{"compound": "Nb3TeIBr3Cl3", "space_group": "Cm", "method": "DD-r2SCANH with spin-orbit coupling", "minimum direct energy gap less the fundamental gap with the dielectric-dependent hybrid DD-r²SCANH [eV]": 0.00}
{"compound": "MoVKO6", "space_group": "R3m", "method": "DD-r2SCANH with spin-orbit coupling", "minimum direct energy gap less the fundamental gap with the dielectric-dependent hybrid DD-r²SCANH [eV]": 0.18}
{"compound": "Ac2O2Te", "space_group": "I4/mmm", "method": "DD-r2SCANH with spin-orbit coupling", "minimum direct energy gap less the fundamental gap with the dielectric-dependent hybrid DD-r²SCANH [eV]": 0.07}
{"compound": "Al2BiTe4", "space_group": "P4/nnc", "method": "DD-r2SCANH with spin-orbit coupling", "minimum direct energy gap less the fundamental gap with the dielectric-dependent hybrid DD-r²SCANH [eV]": 0.17}